DFT results

crystal	space group	theory	energy at which direct absorption first reaches 1 per micrometre [eV]	computed absorption onset energy minus bandgap [eV]	energy at which direct absorption first reaches 10 per micrometre [eV]	direct contribution to the absorption coefficient at 589 nm [per μm]	ideal solar cell efficiency for a 0.5 μm thick absorber with direct absorption only [%]
FrZnVF6	Imma	r²SCAN+U shifted to the HSE06 gap	6.10	2.40	7.44	0.00	0.0
Rb3CeU2O9	#156	r²SCAN+U shifted to the HSE06 gap	4.17	1.31	4.23	0.00	0.2
La5Ge3N9	Aea2	r²SCAN shifted to the HSE06 gap	3.41	0.28	3.82	0.00	1.7
BaSnH2Cl8	P-1	r²SCAN+rVV10 shifted to the HSE06 gap	4.14	0.17	4.76	0.00	0.0